Simulation summary

| formula | symmetry | system | functional | remark | result |
|---|---|---|---|---|---|
| bare Pt(111) | - | one impact of a neutral 14.3 eV Xe atom, incident at 45° from the normal, on a line that passes 1.17 Å from Pt at the top and 1.94 Å from Pt at the top, slab at 0 K, depths below the host's highest atom, negative above it | r²SCAN molecular dynamics | one trajectory, not a mean | distance of the incident particle from the nearest target atom 84.3 fs into the simulation 2.00 angstrom; distance of the incident particle from the nearest target atom 92.6 fs into the simulation 2.07 angstrom; distance of the incident particle from the nearest target atom 134.2 fs into the simulation 2.65 angstrom; distance of the incident particle from the nearest target atom 173.5 fs into the simulation 3.10 angstrom; distance of the incident particle from the nearest target atom 232 fs into the simulation 3.92 angstrom; distance of the incident particle from the nearest target atom 271.1 fs into the simulation 4.67 angstrom |
| the reaction SiBr2Cl2* → SiBr2Cl* + Cl* on Si-terminated hexagonal MoSi2(10-11) | - | - | rev-vdW-DF2 | this method missed its lab check | activation energy (Ea) relative to the adsorbed reactant state 0.75 eV; apparent activation energy relative to the gas-phase reactant 0.25 eV |
| tetragonal (P42/nmc) ZrO2 with Sc on 6.25% of the cation sites and Nb on 6.25% of the cation sites | - | stress-free, one quasi-random Zr28Sc2Nb2O64 cell | DFT-HSE06 | not checked against measurements | average high-frequency dielectric constant ε∞ 4.76 |
| amorphous InGaZnO_x (In/Ga/Zn molar ratio 2/2/1) | - | O atom (bonded to 1 In and 2 Ga; 3.87 Å from the defect) at interstitial H (charge -1; as H on metal; nearest metals Ga at 1.7 Å, Zn at 1.8 Å, Zn at 2.7 Å, Ga at 3.0 Å and Ga at 3.1 Å) | HSE06 on r²SCAN geometries | such values missed their lab check; a learned potential made the glass; usually not the lowest form at this charge | ¹⁷O QCC (C_Q) 6.12 MHz |
| wurtzite Ga0.75Sc0.25N with Gd on 12.5% of the cation sites | - | stress-free, one quasi-random Ga30Sc12Gd6N48 cell, lowest unconstrained path found for polarization reversal in 48 formula units | r²SCAN+rVV10 | not checked against measurements | ΔEsw (switching barrier) 69.0 meV per formula unit |
| HfCl4 on Si(111) whose top Si atoms each carry one H | - | coverage 0.87 per nm², intact | r²SCAN+rVV10 | not checked against measurements | Ead (negative values indicate attraction to the surface) -0.35 eV |
| tetragonal polymorph of HfO2 (P42/nmc) with 12.5% of its cation sites taken by La and 6.25% by Mo | - | stress-free, one quasi-random Hf26La4Mo2O64 cell | r²SCAN+rVV10 | the tetragonal cell is distorted, and is tetragonal only on average | average volume per cation 34.96 Å³ |
| beta-Si3N4 | P63/m, No. 176 | defect pair of a Si vacancy defect and a substitutional Ge impurity at the Si site, charge -1, spin 1/2, about C1 symmetry | r²SCAN on HSE06 geometries | - | total spin population on the Ge atoms 0.00 electrons; total spin population on the N atoms 0.99 electrons; total spin population on the Si atoms 0.01 electrons |
| the reaction CH3O* → CH3* + O* on Al/Ni-terminated NiAl(110) | - | - | optB88-vdW//rev-vdW-DF2 | the same calculation in rev-vdW-DF2 missed its lab check | activation energy (Ea) relative to the adsorbed reactant state 1.43 eV |
| amorphous indium gallium oxide with an atomic In:Ga ratio of 3:1 | - | O atom (bonded to 2 In and 1 Ga; 2.76 Å from the defect) at an O vacancy holding one H (charge +1; as H on metal; the missing O was bonded to 1 In and 2 Ga; nearest metals Ga at 1.7 Å, In at 2.2 Å, Ga at 2.4 Å, Ga at 2.7 Å and Ga at 3.5 Å) | LAK on r²SCAN geometries | such values missed their lab check; a learned potential made the glass | ¹⁷O QCC (C_Q) 4.40 MHz |
| surface reaction between RhCl(PF3)2* and BH2* giving Rh(PF3)2* and BH2Cl* on rhodium (211) | - | - | harmonic transition-state theory on optB88-vdW//rev-vdW-DF2 | the same calculation in rev-vdW-DF2 missed its lab check on barriers; a bond is so stretched that an adsorbate may be little more than its pieces; the barrier may be far too high, as the path may not begin at the reactant's lowest pose; the path may not begin at the reactant's pose; only an estimate, as no saddle converged; further bonds break past the saddle | log10 of the forward reaction rate per site in s⁻¹ at unit coverages and 200 °C 4.4; log10 of the forward reaction rate per site in s⁻¹ at unit coverages and 300 °C 5.7; log10 of the forward reaction rate per site in s⁻¹ at unit coverages and 400 °C 6.7 |
| SiMe3(OEt) adsorbed on α-cristobalite SiO2(101) with 4.9 single silanols per nm² | - | coverage 0.61 per nm², intact | rev-vdW-DF2//r²SCAN+rVV10 | the same calculation in r2SCAN+rVV10 missed its lab check | Ead (negative values indicate attraction to the surface) -0.82 eV |